{"formula": "MgMn2Fe3O8", "sg": "Cm", "xc": "r²SCAN+U", "V/N [A^3/atom]": 10.9}
{"formula": "potassium iron oxide K2Fe2O5", "sg": "C2/m", "xc": "r2SCAN", "max. atomic moment [μB]": 2.69, "magnetic polarization J [T]": 0.00, "energy gain of the FM state over the most stable alternative spin configuration [meV per magnetic atom]": -177}
{"formula": "Sr3Mn2As3H", "sg": "P-62m", "xc": "r2SCAN", "ΔE_f [eV atom⁻¹]": -0.89}
{"formula": "V4O7(OH)", "sg": "Pm", "xc": "r2SCAN", "net magnetic moment μ [Bohr magnetons per atom]": 0.38}
{"formula": "Rb2LiAlF6", "sg": "P4/mmm", "xc": "r²SCAN0", "ΔE_f [eV atom⁻¹]": -3.43}
{"formula": "Li10Fe9O19", "sg": "P-1", "xc": "r²SCAN+U", "ΔE_f [eV atom⁻¹]": -1.89}
{"formula": "lithium cobalt fluoride Li2CoF5", "sg": "C2/c", "xc": "r2SCAN", "V/N [A^3/atom]": 10.2}
{"formula": "H4S3O6Cl6", "sg": "C2", "xc": "r²SCAN+D4", "net magnetic moment μ [Bohr magnetons per atom]": 0.00}
{"formula": "magnesium zinc telluride Mg3ZnTe4", "sg": "P-43m", "xc": "HSEsol", "computed direct band gap [eV]": 2.74, "computed energy gap including spin-orbit interaction [eV]": 2.45, "theoretical density [g/cm^3]": 4.24, "energy above the lowest-energy combination of other phases [meV/atom]": 13}
{"formula": "Ir2CoGe", "sg": "I4/mmm", "xc": "r2SCAN", "net magnetic moment μ [Bohr magnetons per atom]": 0.55}
{"formula": "NaCu4S4", "sg": "P-3m1", "xc": "r2SCAN", "theoretical density [g/cm^3]": 4.39, "energy above the lowest-energy combination of other phases [meV/atom]": 53, "cohesive energy of the solid [eV atom⁻¹]": 3.59, "density of states at the Fermi energy [per eV per atom]": 0.24}
{"formula": "manganese scandium oxide MnScO3", "sg": "P2_1/c", "xc": "r²SCAN+U+rVV10", "theoretical density [g/cm^3]": 4.72, "energy above the lowest-energy combination of other phases [meV/atom]": 45, "lab value": "MnScO3 (hexagonal, LuMnO3 type, P63cm): density 4.48 g/cm³ (X-ray)"}
{"formula": "Co6Fe3Ge3O16", "sg": "R3m", "xc": "r²SCAN+U", "ΔE_f [eV atom⁻¹]": -1.60}
{"formula": "boron phosphate (BPO4)", "sg": "P1", "case": "start: r²SCAN", "xc": "GW (G₀W₀@r²SCAN)", "computed band gap [eV]": 10.99}
{"formula": "NbGeSb", "sg": "P4/nmm", "xc": "r²SCAN+rVV10", "net magnetic moment μ [Bohr magnetons per atom]": 0.00}
{"formula": "Ba3(ClO4)2Cl4", "sg": "Imm2", "xc": "HSE06", "computed band gap [eV]": 6.85}